Simulation summary

Q: What does r²SCANh give for Mg5VO6 in C2/m, monoclinic?
A: The computed widest gap near the Fermi level is 2.909 eV, the computed gap between filled and empty levels is 2.909 eV and the largest spin moment on one atom is 2.395 μB.

Q: What does HSE06 hybrid DFT give for YSeF in P4/nmm?
A: The computed widest gap near the Fermi level is 1.888 eV and the computed gap between filled and empty levels is 1.888 eV.

Q: What does r²SCAN+D3(BJ) give for a neutral missing Li atom (V_Li) in Li2TeCl6 in P-31m, trigonal (27 atoms/cell)?
A: The computed widest gap near the Fermi level is 2.995 eV and the computed gap between filled and empty levels is 0.000 eV.

Task: estimate the DFT (PBEsol) result for substitutional As on the Te site (As_Te) (site 2 of 3) in Cd2ZnTe3 in Cc, monoclinic (1 out of 18).
Answer: computed widest gap near the Fermi level 0.760 eV and computed gap between filled and empty levels 0.000 eV